We ran detailed balance with unit sticking on RPBE//rev-vdW-DF2 on AlCl3 adsorbed on Al/Ni-terminated NiAl(110) (remark: the same calculation in rev-vdW-DF2 missed its lab check on binding energies) and found that its log10 k_des(200 °C) in s⁻¹ is 8.7, its log10 k_des(300 °C) in s⁻¹ is 10.0 and its log10 k_des(400 °C) in s⁻¹ is 10.9.

When the MoOI3 adsorbate on the Si termination of hexagonal MoSi2(10-11) is calculated with detailed balance with unit sticking on optB88-vdW//rev-vdW-DF2 (remark: the same calculation in rev-vdW-DF2 missed its lab check on binding energies; the surface itself rearranges), the log10 k_des(200 °C) in s⁻¹ is -18.9, the log10 k_des(300 °C) in s⁻¹ is -12.2 and the log10 k_des(400 °C) in s⁻¹ is -7.6.